{"formula": "ZnTe", "sg": "F-43m", "case": "Br on Te's site", "xc": "r2SCAN+rVV10", "nearest-neighbour Br–Zn distance, charge state -1 [Å]": 2.51, "Br dopant offset from the lattice site at q = -1 [Å]": 0.78}
{"formula": "underdense amorphous InGaZnO4 of density 5.24 g/cm³", "case": "O atom (bonded to 1 In, 1 Ga and 1 Zn; 3.37 Å from the defect) at interstitial H (charge -1; as a hydroxyl; nearest metals Zn at 2.5 Å, Zn at 2.6 Å, In at 2.8 Å, Ga at 2.9 Å and Zn at 3.1 Å)", "xc": "r2SCAN", "remark": "such values missed their lab check; a learned potential made the glass; the structure isn't a minimum in HSE06; metals trap two of the electrons, and in HSE06 such forms are almost never as stable as charge +1", "¹⁷O quadrupole coupling C_Q (eQV_zz/h) [MHz]": -5.29, "EFG tensor asymmetry": 0.65}
{"formula": "amorphous gallium zinc oxide with an atomic Ga:Zn ratio of 5:1", "case": "O atom (bonded to 3 Ga and 1 Zn at 1.88 to 2.33 Å), pristine, quenched model 4", "xc": "r2SCAN with semicore states", "remark": "such values missed their lab check; a learned potential made the glass", "¹⁷O quadrupole coupling C_Q (eQV_zz/h) [MHz]": 3.67}
{"formula": "an O vacancy with added N near the interface of nitrided SiO2 on the polar faces of 4H-SiC", "case": "0.9 Å into the amorphous SiO2 from interface 1, the Si face, (0001), of 4H-SiC against nitrided SiO2", "xc": "HISS", "remark": "one site in one model; not checked against measurements", "passivation energy E_pass vs. N2 molecules at E_F = E_v + E_g/2 of 4H-SiC (exothermic if negative) [eV]": -0.50, "ΔE_r of passivation by NH3 releasing 3/2 H2 (ΔE_r < 0 exothermic), E_F = midgap of 4H-SiC [eV]": 0.73}
{"formula": "aqueous oxidation of the Si-Si bond of Si(OH)3-SiH2BH3⁻ (a cluster model of boron-doped silicon) by HO2⁻", "case": "microsolvated by 3 additional H2O, c(etchant) = 1 mol/L, oxidation in multiple steps", "xc": "LC-ωPBE-D3(BJ)/SMD//B3LYP-D4", "remark": "this method missed its lab check; the change with temperature is unreliable; continuum solvation is poor at so high a charge", "log10(k_Eyring/s⁻¹) per bond at 80 °C with 1 mol/L etchant": -0.2}
{"formula": "gas-phase reaction Sc(Me-amd)3 → Sc(CH3NC(CH3)NCH2)(Me-amd)2 + H", "case": "Me-amd: N,N'-dimethylacetamidinate", "xc": "a collision-limit estimate on ωB97M-V//PBE0-D3(BJ) with Lindemann falloff", "remark": "not checked against measurements", "lg(k_upper / s⁻¹) at 300 °C, 100 Pa of N2": -15.6}
{"formula": "non-crystalline Al2O3 carrying 7.2 fluorine atoms per nm² of surface", "case": "surface O atom (bonded to 3 Al; 3.7 Å below the adsorbate-free surface's top heavy atom) beside intact adsorbed AlMe2(OiPr), 0.90 nm⁻² coverage", "xc": "r2SCAN ΔSCF on r2SCAN+rVV10 geometries", "remark": "its lab check passed, but had no case like this; one small patch, and a learned potential made the glass; the surface is metastable, as it has a lower form; a bond of the surface opens", "O 1s binding energy (referenced to the vacuum level of the adsorbate-free surface, calibrated to one measured line) [eV]": 537.48, "O 1s binding energy shift relative to the substrate peak [eV]": -0.24, "initial-state contribution to the O 1s core-level shift relative to the substrate peak [eV]": -0.35, "final-state term of ΔE_B(O 1s) relative to the substrate peak [eV]": 0.11}
{"formula": "Si0.5Ge0.5(100), with OH on each dimer's Si and H on its Ge, on alternate sides of the row", "case": "Al atom (in C4H10Al; bonded to 2 C, and to O of the surface) of reacted AlEt3 (split into C4H11AlO (with OH from the slab, with no bond to the surface) and C2H5 (on Si)), coverage 0.82 per nm²", "xc": "r2SCAN ΔSCF on r2SCAN+rVV10 geometries", "remark": "not checked against measurements; one random arrangement of the alloy; other products may be lower", "Al 2p3/2 core-level shift relative to Al bonded to 3 C in gas-phase AlEt3 [eV]": -0.43, "initial-state part of the Al 2p3/2 shift (relative to Al bonded to 3 C in gaseous AlEt3) [eV]": 0.68, "final-state (screening) part of the Al 2p3/2 shift (relative to Al bonded to 3 C in gaseous AlEt3) [eV]": -1.11}
{"formula": "bare monoclinic HfO2(-111)", "case": "surface O atom (bonded to 2 Hf, and to Ta of the adsorbate; 0.2 Å above the adsorbate-free surface's top heavy atom) beside the adsorbed product of the step Ta(NMe2)5 → Ta(NMe2)4* + NMe2*, coverage 0.76 per nm²", "xc": "r2SCAN ΔSCF on r2SCAN+rVV10 geometries", "remark": "its lab check passed, but had no case like this; the product may have lower forms", "O 1s binding energy (referenced to the vacuum level of the adsorbate-free surface, calibrated to one measured line) [eV]": 535.48, "O 1s binding energy shift relative to the substrate peak [eV]": 0.00, "initial-state contribution to the O 1s core-level shift relative to the substrate peak [eV]": 0.16, "final-state term of ΔE_B(O 1s) relative to the substrate peak [eV]": -0.16}
{"formula": "reaction Ru(hfac)2(CO)2* → Ru(hfac)2(CO)* + CO* on Ru(0001) precovered with 5.0 O per nm²", "case": "1.59 nm² cell, hfac: hexafluoroacetylacetonate", "xc": "harmonic transition-state theory on optB88-vdW//rev-vdW-DF2", "remark": "the same calculation in rev-vdW-DF2 missed its lab check on clean surfaces' barriers; any barrier to entering the layer is left out; may be too fast, as any rise to the separated fragments isn't counted", "common logarithm of the reaction probability per surface collision from the gas phase at 300 °C, layer blocking not included": 0.0}
{"formula": "aqueous cleavage of the Si-Sb bond of SiF3-SbH2 (a cluster model of antimony-doped silicon) by F⁻", "case": "3 added explicit waters, c(etchant) = 1 mol/L, associative path instead of the lowest path located", "xc": "r2SCAN-D4/SMD//B3LYP-D4", "remark": "this method missed its lab check; rough, as a constrained structure stands in for a saddle", "activation free energy at 25 °C (largest rise from the reactants or any earlier minimum) [kJ/mol]": 32.1}
{"formula": "HCN* dissociation to CN* + H* at the (100) surface of iridium", "xc": "harmonic transition-state theory on RPBE//rev-vdW-DF2", "log₁₀ of the forward rate constant k_f (s⁻¹) at 200 °C": 6.4, "log₁₀ of the forward rate constant k_f (s⁻¹) at 300 °C": 7.6, "log₁₀ of the forward rate constant k_f (s⁻¹) at 400 °C": 8.5, "common logarithm of the rate constant of the back reaction in s⁻¹ per site, at 300 °C and unit coverages": 6.5, "base-10 logarithm of the reactive sticking coefficient at 300 °C": 0.0}
{"formula": "elementary step Pt(CH3)2(CO)2* → Pt(CH2)(CH3)(CO)2* + H* on the I-precovered (5.7 per nm²) Si-terminated PtSi(011) surface, axes b < a < c", "case": "periodic surface cell of 1.58 square nanometres", "xc": "harmonic transition-state theory on r2SCAN+rVV10//rev-vdW-DF2", "remark": "the same calculation in rev-vdW-DF2 missed its lab check on clean surfaces' barriers; the surface itself rearranges; may be too fast, as any rise to the separated fragments isn't counted", "log₁₀ of the forward rate constant k_f (s⁻¹) at 200 °C": -13.4, "log₁₀ of the forward rate constant k_f (s⁻¹) at 300 °C": -9.0, "log₁₀ of the forward rate constant k_f (s⁻¹) at 400 °C": -5.9, "common logarithm of the reaction probability per surface collision from the gas phase at 300 °C, layer blocking not included": -21.9}
{"formula": "reaction Mo(PhEt)2* → Mo(cyclo[C(CHCH3)CHCHCHCHCH])(PhEt)* + H* on Mo(321) precovered with 5.4 CO per nm²", "case": "1.67 nm² cell, PhEt: ethylbenzene", "xc": "r2SCAN+rVV10//rev-vdW-DF2", "remark": "the same calculation in rev-vdW-DF2 missed its lab check on clean surfaces' barriers; an adsorbate's ring lies on the surface, and has nearly left its metal; the barrier may be too low, as DFT didn't follow the whole path", "energy barrier for the surface reaction from the adsorbed initial state [eV]": 0.77}
{"formula": "aqueous cleavage of the Hf-O bond of Hf(OSiH3)2(OH)-OSiH3 (a cluster model of a silicate of Hf) by water", "case": "model with 3 extra explicit waters, bond hydrolysis in pure water", "xc": "PBE0-D3(BJ)/SMD//B3LYP-D4", "remark": "this method missed its lab check; the change with temperature is unreliable; the metal has fewer neighbors than in many solids, so may react far more easily than its film; the metal may hold too few waters; ωB97M-V's barriers on metals are below measured ones; forms with a further bridge, which can be much lower, were left out", "log10 of the pseudo-first-order Eyring rate constant per bond in s⁻¹ at 80 °C in pure water": 5.3, "log10 of the pseudo-first-order Eyring rate constant per bond in s⁻¹ at 160 °C in pure water": 6.5}
{"formula": "α-cristobalite SiO2(101) with 4.9 single silanols per nm²", "case": "reaction In-O-H* + SiMe3(NMe2) → In-O-SiMe3* + HNMe2 (next cycle's ligand exchange; following O-H* + InMe3 → O-InMe2* + CH4 and then O-InMe2* + H2O → O-InMe(OH)* + CH4 and then O-InMe(OH)* + H2O → O-In(OH)2* + CH4; the grafted In is bonded to one O and one OH of the surface), 1.63 nm² cell", "xc": "r2SCAN+rVV10", "remark": "this method missed its lab check on barriers; a higher saddle may lie on the way; a lower path may exist; the saddle covers only a later part of the step; the starting surface has a lower form", "ΔE‡ relative to the adsorbed reactants [eV]": 0.63, "energy of the activated complex with the isolated reactants taken as zero [eV]": -0.28, "overall barrier height including desorption, max(E_j − E_i) over all states i and later states j [eV]": 0.87}
{"formula": "the aqueous cleavage of the Si-O bond of Si(OH)3-OPO(OH)2 (a cluster model of phosphosilicate glass) by HF with HCl", "case": "3 further explicit waters, etchant at 1 mol/L, its parts already together, associative path", "xc": "ωB97M-V/C-PCM//B3LYP-D4", "remark": "this method missed its lab check; the change with temperature is unreliable", "log10(k_Eyring/s⁻¹) per bond at 80 °C with 1 mol/L pre-associated etchant": 5.3}
{"formula": "GaF3(01-12) at its fivefold site", "case": "ligand transfer F* + HBr → Br* + HF, which hands Br to a top Ga atom (originally bonded to 5 F), 2.01 nm² cell", "xc": "transition-state theory on ωB97M-V//r2SCAN+rVV10", "remark": "r2SCAN+rVV10 missed its lab check on barriers; a higher saddle may lie on the way; a lower path may exist; the products lie above the transition state; the saddle covers only a later part of the step", "log10 r (r in s⁻¹ per free site) from the gas phase at 1 Torr, 250 °C": 4.4, "log10 r (r in s⁻¹ per free site) from the gas phase at 1 Torr, 350 °C": 4.1, "log₁₀ k at 150 °C (k in s⁻¹, from the initial state)": 4.3, "log₁₀ k at 250 °C (k in s⁻¹, from the initial state)": 6.1, "log₁₀ k at 350 °C (k in s⁻¹, from the initial state)": 7.3}
{"formula": "AB-type thermal ALD of CoSi (A = CoCp(CO)2, B = SiH2I2) on mixed Co/Si-terminated CoSi(100)", "case": "doses: 10 Pa for 2 s then 100 Pa for 10 s, with 5 s purges", "xc": "a mean-field microkinetic model on RPBE//rev-vdW-DF2 (worse than guessing on published processes)", "remark": "this model missed its lab check; growth from the precursor alone may be false; the model has no sink for the precursor's carbon, so any that stays limits growth; some by-products' volatility is assumed; no growth of CoSi, with solid C favoured; that may be false, as this functional puts deposition too far uphill", "net Co growth per cycle at 100 °C [atoms/nm²]": 0.00, "net Si growth per cycle at 100 °C [atoms/nm²]": 0.0051}
{"formula": "the aqueous oxidation of the Si-Si bond of Si(SiH3)(OH)2-SiH3 (a cluster model of silicon) by H2O2", "case": "no further explicit waters, etchant at 1 mol/L, one-step oxidation", "xc": "ωB97M-V/C-PCM//B3LYP-D4", "remark": "this method missed its lab check; probably too high, as this functional overestimates saddles with a long O-O bond", "activation Gibbs energy ΔG‡ with respect to separated reactants, 2 Si–O bonds forming as Si–Si and O–O bonds break, with H transfer, 25 °C [kJ/mol]": 136.3}
{"formula": "an extra Ru atom in amorphous WO3", "case": "charge +1, mean over cells' lowest sites", "xc": "r2SCAN", "remark": "this method missed its lab check; a learned potential made the glass; charge or spin leaves the guest in some cells", "NN distance around Ru [Å]": 1.90}
{"formula": "reaction HfCp(NH)Cl3* → HfCp(NH)Cl2* + Cl* on Hf/N-terminated HfN(100)", "xc": "rev-vdW-DF2", "remark": "this method missed its lab check; the saddle has no imaginary mode on a rigid slab", "energy barrier for the surface reaction from the adsorbed initial state [eV]": 0.59}
{"formula": "GaN(10-10) passivated by one OH on each outermost Ga and one H on each outermost N, after replacing 4.1 OH per nm² by F", "case": "reaction OH(surface) + 1/2 F2(g) → F(surface) + 1/2 O2(g) + 1/2 H2(g), in-plane supercell area: 0.99 nm2", "xc": "r2SCAN+rVV10", "remark": "not checked against measurements", "mean energy of reaction for building up this coverage from zero [eV]": -0.59}
{"formula": "beta-Si3N4", "case": "Hf at the Si position next to Mg at the Si position, charge -1, spin 1/2, about Cs symmetry, nucleus: Si with 4 N at 1.69 to 1.72 Å, 1.69 Å from the atom with the most spin", "xc": "DD-PBE0 on HSE06 geometries", "remark": "the isotropic part lacks core polarization", "A_iso(²⁹Si) [MHz]": 28.2, "anisotropic ²⁹Si hyperfine constant b (A∥ = a + 2b) [MHz]": 0.54}